DFT results

Calculations on an osmium adatom on iridium (100) with transition-state theory on PBEsol with r2SCAN+rVV10's prefactor (remark: the same calculation in r2SCAN+rVV10 missed its lab check on barriers; the prefactor is assumed, and may be tenfold off) yield an exchange rate per path with a surface atom at 25 °C of 8.2 s⁻¹, an exchange rate per path with a surface atom at 100 °C of 1600 s⁻¹, an exchange rate per path with a surface atom at 250 °C of 670000 s⁻¹ and an exchange rate per path with a surface atom at 400 °C of 1.9e+07 s⁻¹.
Calculations on a recoil event initiated on the antimony sublattice of GaSb (F-43m) (bonded to 4 Ga, 144-atom cell at 0 K, kicked along [-0.2 -1 -0.57], 29° from pointing at a bonded neighbour, on a line that passes 1.3 Å from the Ga atom 2.3 Å ahead, one trajectory after a recoil of 14.3 eV) with r2SCAN molecular dynamics yield an elapsed time t at peak PE of 250.6 fs, a distance between the recoiling atom and its original site at the time of maximum PE of 2.79 Å, a Ga–Ga distance of closest approach in the simulation cell of 2.56 Å, a Ga–Sb distance of closest approach in the simulation cell of 1.99 Å and a Sb–Sb distance of closest approach in the simulation cell of 2.60 Å.
With r2SCAN, we obtain for a Zn atom (neighbours O at 1.87, 1.90 and 1.96 Å; nearest metal In at 2.80 Å; 2.21 Å from the defect) at an O vacancy with one H 3.1 Å away (charge 0; as H on metal; the missing O was bonded to 2 Ga and 1 Zn; the metals nearest to the vacant site are In at 1.9 Å, Zn at 2.2 Å, Ga at 2.7 Å, In at 3.0 Å and Ga at 3.1 Å) in In-Ga-Zn oxide (amorphous, 1:1:2 metal atomic ratio) (remark: a learned potential made the glass; it may ionize in a larger cell; this form is never the stable one in HSE06) a s-channel spin population in the atom's projector augmented-wave sphere of 0.012 electrons, a l = 1 projected spin population in the atom's PAW augmentation sphere of 0.017 electrons and a d contribution to the atomic spin moment inside the PAW sphere of 0.013 electrons.
Calculations on CdTe (F-43m) (in uniaxial strain normal to (110), lateral lattice held) with r2SCAN yield a length of the most stretched Cd–Te bond at 15% tensile strain of 3.084 Å.
Calculations on Ni at the Σ9 (114)[1-10] symmetric tilt grain boundary in bcc W (substituting for W, 1.17 solute atoms per nm²) with r2SCAN + Landauer transport (remark: this method missed its lab check on pure metals' clean boundaries; the functionals differ widely on the added resistance; may not be converged) yield a Δγ_GB (specific resistance change from the clean GB) of 0.050 fΩ m², a RA product of 1.37 fΩ m², a mean electron reflection probability of 54.5 % and a Landauer conductance divided by cross-sectional area of 0.3965 ×10¹⁵ S/m².
Calculations on an O atom (bonded to 1 B at 1.35 Å, 1 Zr at 1.97 Å and 1 Ti at 2.13 Å; bonded to the added B; 1.7 Å into the monoclinic ZrO2(010) from the electrode's outer plane) at interstitial B (1.2 Å outside the electrode's outer plane) in a stack of MIM structure with a monoclinic ZrO2(010) dielectric, TiN(001) electrodes and 5.5 × 10¹⁴ cm⁻² of excess O with r2SCAN (remark: one small model of the interface; includes a wider rearrangement of the stack) yield a ground-state Bader charge of O of -1.49 e and an electron accumulation on the atom upon its core ionization, counted over bands within approx. 1 eV of the Fermi level of 0.00.
Calculations on the reaction H(g) + F* → HF(g) (abstraction by a radical) at a surface Si atom on F-terminated Si(111) (1.15 nm² cell) with rev-vdW-DF2//r2SCAN+rVV10 (remark: not checked against measurements) yield an adsorption energy before reaction (negative if bound) of -0.05 eV, an E(adsorbed products) − E(separated reactants), before desorption of -0.64 eV and an energy needed to release the adsorbed product into the gas phase of 0.25 eV.
With HSE06, we obtain for interstitial O near the interface of SiO2 on Si0.5Ge0.5(001) strained to Si (3.7 Å into the amorphous SiO2 from interface 2, bonded to 1 O + 1 Si at charge 0, bonded to 2 Si at charge -2) (remark: one site in one model; one charge is only metastable; not converged with the cell's size; its depth differs with its charge; this method missed its lab check) a thermodynamic charge-state transition energy (-1/-2) measured from the valence band top of amorphous SiO2 of 4.05 eV and a CTL (-1/-2) depth below the a-SiO2 CBM of 3.43 eV.
With PW6B95-D3(BJ)//ωB97X-D3(BJ), we obtain for the gas-phase silylation NbCp(CO)4 + SiH4 → Nb(SiH3)(CO)4 + CpH (remark: not checked against measurements; an atom bridges the metal and another atom in the product) an enthalpy change of the reaction at 298 K of 253.6 kJ/mol.
Calculations on the etch step *AlF2 + *O + HF(g) + H2O(g) → *AlF2-F + *O-H + H2O(g), where F is shared with Al (HF splitting its H-F bond over AlF2 and O, with H2O as the proton's relay) on amorphous Al2O3 with 7.2 F per nm² (at a site with one Al that starts bonded to F at 1.65, F at 1.72, O at 1.79 and O at 1.82 Å, 1.11 nm² cell) with r2SCAN+rVV10 (remark: not checked against measurements; one patch of a glass that a learned potential made; one site of one small amorphous model; other bonds change too; the surface is metastable, as it has a lower form) yield an overall reaction energy (isolated reactants to isolated products) of -0.66 eV, a ΔE on going from isolated reactants to isolated products at the preferred site among those tested of -2.09 eV and a reaction energy ΔE_r (free reactants to adsorbed products, desorption excluded) of -1.82 eV.
With r2SCAN on HSE06 geometries, we obtain for S on O's site next to Ti on Hf's site in monoclinic HfO2 (P21/c) (charge -1, spin 1/2, on the O site with 3 Hf at a mean 2.08 Å, about C1 symmetry, nucleus: O with 1 Ti at 1.91 Å and 2 Hf at 2.03 to 2.12 Å, 1.91 Å from the atom with the most spin) (remark: in a test radical the isotropic part was over 25% off the all-electron value) an a_iso(¹⁷O) of 5.82 MHz and a ¹⁷O dipolar hyperfine coupling T (A∥ = a_iso + 2T) of 0.30 MHz.
Calculations on the reaction of H3O⁺(aq) with the SiO2 model cluster Si(OH)2F-OSi(OH)3 that hydrolyzes the Si–O bond (no further explicit waters, etchant at 1 mol/L, associative path) with B3LYP-D4/C-PCM (remark: this method missed its lab check; with so few waters the barrier may be far off) yield a Gibbs free energy increase at 25 °C between the two points that define the ωB97M-V barrier of 117.3 kJ/mol.
With harmonic transition-state theory on r2SCAN+rVV10//rev-vdW-DF2, we obtain for Cl loss from adsorbed SiHCl3 to give SiHCl2* and Cl* on Ni/Si-terminated NiSi(111) with 7.8 atoms/nm² of predeposited Ni (1.16 nm² cell) (remark: the same calculation in rev-vdW-DF2 missed its lab check on clean surfaces' barriers; an adsorbed state may be short-lived; only an estimate, as no saddle converged) a log10 of the backward rate constant in site⁻¹ s⁻¹ at 300 °C and unit coverages of 0.1.
With r2SCAN+rVV10//rev-vdW-DF2, we obtain for the reaction Mo(PhEt)2* → Mo(PhEt)* + PhEt* on Mo(321) precovered with 5.4 CO per nm² (1.67 nm² cell, PhEt: ethylbenzene) (remark: the same calculation in rev-vdW-DF2 missed its lab check on clean surfaces' barriers) an apparent activation energy relative to the gas-phase reactant of -3.99 eV and a ΔE_TS relative to the clean surface (gas-phase reference for both) of 2.01 eV.
With r2SCAN, we obtain for the Ge-Si pair (Ge_Zr–Si_Zr) in monoclinic ZrO2 (P21/c) (charge 0, C1 symmetry) a mean Si–O distance (defect Si to 4 O neighbours) of 1.666 Å and a total spin magnetic moment of 0 μB.
With RPBE on r2SCAN+rVV10 geometries, we obtain for a wurtzite Al0.67Sc0.33N(0001) film sandwiched between Ti-terminated TiN(111) electrodes under short-circuit conditions (8 cation planes thick, ordered alloy with zigzag chains of the rarer cation, rock-salt TiN strained to fit the film, single domain, with 1/3 F added for each outermost cation at its top interface, polarized away from the top interface) (remark: not checked against measurements; the electrode is strained by up to 5.6%; an interface reacted; a band edge is near the Fermi level in r2SCAN+rVV10, so carriers may spill into the film) a top-interface n-type SBH change from its stoichiometric value of -0.45 eV.
Calculations on Y diffusion along the coincidence interface of Rh(111) with O-terminated α-quartz SiO2(0001) (matched at 13:4 surface cells, rotated by 13.9°, SiO2 strained by -1.5% and -1.5%) with PBEsol (remark: the same calculation in r2SCAN missed its lab check; an idealized interface) yield a Q ∥ [-101] (incl. any defect formation) of 3.74 eV and a Q ∥ [1-21] (incl. any defect formation) of 3.74 eV.
Calculations on the B-Sn pair (B_Si–Sn_Si) in α-quartz SiO2 (P3221) (in its lowest form at each charge) with HSE06 (remark: not checked against measurements) yield a relaxation volume of the defect with charge 0 of -2.3 Å^3.
Calculations on a C atom (in C4FeO4; bonded to O and Fe; one of 4 alike) of the adsorbed product of the step Fe(CO)5 → Fe(CO)4* + CO on β-Si3N4 (0001) facet functionalized with NH2 at 6.0/nm² and NH at 6.0/nm² (coverage 0.67 per nm²) with r2SCAN on r2SCAN+rVV10 geometries (remark: the product may have lower forms; less sure, as electrons probably drifted into a level that the hole pulls down) yield a Bader atomic charge q(C) in the core-hole final state, hole charge counted of 0.32 e and a change in adsorbate Bader electron population from the ground state to the core-hole state (overestimates electron transfer) of 0.18.
Calculations on the intermediate in the aqueous oxidation of the Si-Ge bond of SiH(OH)2-GeH3 (a cluster model of SiGe) by H2O2 with NH3 (3 further explicit waters, etchant at 1 mol/L, its parts already together, multistep oxidation; at this point: adduct) with ωB97M-V/SMD//B3LYP-D4 yield a Wiberg bond order (WBO) of the silicon–germanium bond to the leaving group of 0.83, a q_IAO(central Si) of 1.28 e and a leaving-germanium IAO charge of 0.10 e.
Calculations on the gas-phase abstraction Cu(Me-amd) + CH3 → Cu(CH3NC(CH3)NCH2) + CH4 (Me-amd: N,N'-dimethylacetamidinate) with ωB97M-V//ωB97X-D3(BJ) (remark: this method missed its lab check on activation energies) yield a 298 K activation enthalpy for the doublet channel measured from the separated-reactant asymptote of -24.6 kJ/mol.
With r2SCAN, we obtain for C diffusing interstitially in ZrB2 (P6/mmm) (on the way C takes a site of B and pushes that atom out, at the highest saddle for diffusion within the (001) plane, C next to 2 B, host B displaced off the lattice sites) an energy ħω of the lower of the two C modes transverse to the diffusion path (frozen lattice) of 49 meV and a ħω of C (stiffer of two modes perpendicular to the path, fixed host) of 139 meV.
Calculations on an O atom (bonded to 3 Ga at 1.84 to 1.93 Å) in amorphous In-Ga-O with In:Ga = 1:2 (defect-free, quenched sample 7) with r2SCAN (remark: such values missed their lab check; a learned potential made the glass) yield a ¹⁷O QCC (C_Q) of 6.66 MHz and an asymmetry parameter of the nuclear quadrupole interaction of 0.38.
Calculations on an O atom (bonded to 3 Ga; 2.62 Å from the defect) at an O vacancy holding one H (charge +1; as H on metal; the missing O was bonded to 3 Ga; nearest metals Ga at 1.9 Å, Ga at 2.1 Å, Ga at 2.1 Å, Ga at 3.0 Å and Ga at 3.2 Å) in am-Ga2O3 with r2SCAN (remark: such values missed their lab check; a learned potential made the glass) yield a ¹⁷O QCC (C_Q) of 5.38 MHz and an asymmetry parameter of the nuclear quadrupole interaction of 0.32.
With RPBE//rev-vdW-DF2, we obtain for Ti(CH3)Cl3 on Al3Ti(110) with Al termination and an Cl precoverage of 10.0 per nm² (1.4 nm² cell) (remark: the same calculation in rev-vdW-DF2 missed its lab check on clean surfaces; the surface itself rearranges; an adsorbed state may be short-lived; the layer has a lower arrangement that the search missed; may include a further rebuilding of the surface; the clean surface was searched harder than the layer; it binds differently on the clean surface) a coverage-induced change in adsorption energy from the clean surface (positive if weaker) of 1.19 eV.
With rev-vdW-DF2//r2SCAN+rVV10, we obtain for the removal of one surface atom as TiF4(g) on rearranged form of fluorinated rutile TiO2(110), with terminal F and bridging F, after adsorbing 5.2 HF per nm² (1.15 nm² cell) (remark: not checked against measurements; a rebuilt layer, which a real surface needn't reach; an upper bound; sensitive to the slab's thickness) an energy cost of removal at the easiest site found, with any ligands abstracted from the surface of 0.97 eV.
Calculations on H in an interstitial position (H_i) in Ge (at the measured lattice, charge 0, spin 1/2, about D3d symmetry, nucleus: Ge with 4 Ge at 2.45 Å, 4.02 Å from the atom with the most spin, mean of 12 alike) with DD-PBE0 on HSE06 geometries (remark: this charge is never the stable one; probably depends on the cell's size) yield an integrated spin magnetization in the atom's Voronoi volume of 0.003 electrons.
With PBEsol (partly with r2SCAN force constants) + T-matrix and Boltzmann transport, we obtain for Re on Si's site in 3C-SiC (F-43m) (charge +1, 2 unpaired electrons, no free-carrier scattering, 1e20 defects/cm³) (remark: the same calculation in r2SCAN missed its lab check on dopants that give free carriers; the defect's scattering is probably a little low; leaves out scattering by the defect's spin or reorientation) a phonon thermal conductivity at 300 K with defect-induced force-constant changes but no mass difference of 321 W/m·K.
With optB88-vdW//rev-vdW-DF2, we obtain for the dissociation of adsorbed CH3OH to adsorbed CH3 and OH on Si-terminated HfSi(210) (lattice constants b < c < a) (remark: not checked against measurements) a reaction energy at infinite separation of the adsorbed species of -0.80 eV.
Calculations on one triplet O2 molecule in TiSi2O6 in non-crystalline form (at one cell's lowest site, centred 3.2 Å from the nearest atom of the undisturbed glass, closest contact O to Ti 2.95 Å) with r2SCAN+rVV10 (remark: not checked against measurements; a learned potential made the glass; bonds of the glass change; the search can miss sites where the gas takes an electron or reacts) yield a dissolution energy (referenced to the free gas, negative if favorable) of -0.34 eV and an E_sol(with ZPE) − E_sol(without ZPE) of 0.02 eV.
With rev-vdW-DF2//r2SCAN+rVV10, we obtain for the reaction Ta(NMe2)5 → Ta(NMe2)4* + NMe2* (dissociative adsorption) on bare Al(111) (1.10 nm² cell) (remark: r2SCAN+rVV10 missed its lab check on barriers; a lower path may exist; the saddle may be that of another motion) an activation barrier relative to the adsorbed state of 0.77 eV, a transition-state energy relative to the separated reactants of -0.07 eV and a max(E_j − E_i) over all states i and later states j of the reaction path of 0.77 eV.
With r2SCAN molecular dynamics, we obtain for one impact of a neutral 25 eV F atom on (100) face of TiN with no adsorbed species (incident along the normal, aimed at a point 0.1 Å from the highest Ti atom, on a line that passes 0.10 Å from Ti 0.2 Å below the top and 0.10 Å from N 2.2 Å below the top, slab at 0 K, depths below the host's highest atom, negative above it) (remark: one trajectory, not a mean) a distance from the projectile to the nearest atom at 27.9 fs of 2.94 Å.